Calculated properties

| crystal | space group | theory | remark | energy of mixing from Ga3BP4 and In3BP4 in the Pmm2 structure [meV/atom] |
|---|---|---|---|---|
| In2GaBP4 | Pmm2 | AM05 | doubtful: it includes the strain energy of another functional's geometry | 33.01 |